At the r2SCAN+SOC level, TaNbBr5Cl3 [P1] (remark: doubtful: it includes the strain energy of another functional's geometry) shows a ΔH_mix relative to Nb2Br5Cl3 (Cm) and Ta2Br5Cl3 (Cm) of -3.283 meV atom⁻¹.